Computed values

| Crystal | Space group | Case | Method | Remark | Result |
|---|---|---|---|---|---|
| titanium | P63/mmc, hexagonal | Ir_{i} migration | optB86b-vdW on r²SCAN geometries | not checked against measurements; activation energies built on it missed their lab check | migration barrier in all three dimensions 0.29 eV |
| RuCp2 adsorbed on hydroxylated MgO(111), with 13.1 bridging OH per nm² | - | coverage 1.09 per nm², intact | HSE06-D3//r²SCAN+rVV10 | not checked against measurements | Ead (negative values indicate attraction to the surface) -0.80 eV |